Calculated properties

| Crystal | Space group | Case | Functional | Remark | Result |
|---|---|---|---|---|---|
| a-GaZnO (Ga:Zn = 2:1) | - | H atom (neighbours Ga at 1.62 Å (which has 4 O); nearest O at 2.58 and 2.63 Å) at an O vacancy holding one H (charge -1; as H on metal; the missing O was bonded to 3 Ga; nearest metals Ga at 1.8 Å, Ga at 2.4 Å, Ga at 2.5 Å, Ga at 2.6 Å and Zn at 3.0 Å) | LAK on r²SCAN geometries | such values missed their lab check, which had only other elements; a learned potential made the glass; metals trap two of the electrons, and in HSE06 such forms are almost never as stable as charge +1 | C_Q (e²qQ/h) of ²H 0.062 MHz; asymmetry parameter of the nuclear quadrupole interaction 0.13 |
| Pca2₁ Hf0.5Zr0.5O2 with 3.12% Mg on cation sites, compensated by vacancies on 1.56% of O sites | - | (111) film, +3% biaxial strain, one Zr16Hf15MgO63 SQS | r²SCAN+rVV10 | - | average Born effective charge of Mg 2.26 e; average Born effective charge of Hf 5.21 e; average Born effective charge of Zr 5.29 e; average Born effective charge of O -2.62 e |
| isolated neutral C–Fe atom pair | - | minimum-energy electronic state among those found | scalar-relativistic r²SCAN | - | highest occupied one-electron energy level at an internuclear separation of 0.8 Å -2.06 eV; highest occupied one-electron energy level at an internuclear separation of 0.9 Å -3.75 eV; highest occupied one-electron energy level at an internuclear separation of 1 Å -4.01 eV; highest occupied one-electron energy level at an internuclear separation of 1.1 Å -4.29 eV; highest occupied one-electron energy level at an internuclear separation of 1.2 Å -4.56 eV; highest occupied one-electron energy level at an internuclear separation of 1.3 Å -4.78 eV |
| cubic AsIn | F-43m | Be_In, -1 charge state, 1 × 10²⁰ defects per cm³, excluding phonon scattering by free carriers | r²SCAN + T-matrix and Boltzmann transport | this method missed its lab check on dopants that give free carriers; the defect's scattering is probably a little low; the host's gap nearly or wholly closes in this functional | mode-averaged phonon-defect scattering rate at ν = 0.5 THz 0.081 ns⁻¹; mode-averaged phonon-defect scattering rate at ν = 1 THz 2.1 ns⁻¹; mode-averaged phonon-defect scattering rate at ν = 1.5 THz 23 ns⁻¹; mode-averaged phonon-defect scattering rate at ν = 2 THz 68 ns⁻¹ |